α-quartz SiO2(10-10) with 7.6 vicinal silanols per nm², etch step (*O)3Si(OH) + HF(g) + NH3(g) → (*O)2SiF(OH) + *OH + NH3(g) (HF breaking the Si-O back bond, with NH3 as the proton's relay), supercell cross-section 1.31 nm²
functional: RPBE//r2SCAN+rVV10
remark: not checked against measurements
co-adsorption energy of both molecules before reaction (negative if bound): -0.78 eV
reaction energy (from the separated reactants to the separated products): 1.08 eV
reaction energy (from the separated reactants to the separated products, at the best site found): -0.11 eV
reaction energy (from the separated reactants to the adsorbed products, before desorption): 1.00 eV